First-principles data

- CsHfZrTi4GaSi9Te2 in Pm: r²SCAN+rVV10 modulus of rigidity 74 GPa, Young's modulus E 178 GPa
- Y26Ni4Co9PdSi13I25 in R3: r²SCAN theoretical density 5.13 g/cm³, formation energy ΔEcp relative to the most competing phases 22 meV/atom, cohesive energy per atom 4.54 eV per atom, density of states at the Fermi energy 0.33 per eV per atom
- SnTa2O6 in Pnma: r²SCAN modulus of rigidity 51 GPa, Young's modulus E 121 GPa
- Na9Ag3BiNb3O16(11-20) slab in R3m: r²SCAN IP 3.38 eV
- MgTi2O4 in Cmcm: PBEsol formation energy -2.91 eV per atom
- Ga4O5F2 in C2/m: G0W0 from r²SCAN (with r²SCAN's spin-orbit coupling added) calculated smallest direct gap from G0W0 with spin-orbit coupling 5.33 eV, smallest vertical gap minus band gap by single-shot GW including spin-orbit effects 0.10 eV
- Na3Pt4Ge4 in I-43m: r²SCAN volume per atom 20.2 Å³/atom
- Be15PtSe16(310) slab in C2/m: r²SCAN (remark: perhaps lowered by a distortion) γ_surf 0.03 J/m²